Q: What does r2SCAN+rVV10 give for a surface Ga atom (bonded to 4 O, and to F of the adsorbate; 2.2 Å below the adsorbate-free surface's top heavy atom) beside intact adsorbed SiF4 on bare a-InGaZnO$_4$ (surface coverage 0.86 nm⁻²) (remark: one small patch, and a learned potential made the glass)?
A: The shortest bond length Ga-O is 1.81 Å, the longest bond length Ga-O is 1.95 Å and the bond length Ga-F (to the adsorbate) is 2.10 Å.